Compound & Space group & Method & Elastic constant C44 [GPa] \\
\hline
tetragonal intermetallic Fe2CoNi & P4/mmm, no. 123 & MACE-MPA-0 (machine-learned potential) & 95.51 \\
Ge3Si & P-6m2 & GFN1-xTB (tight binding) & 30.54 \\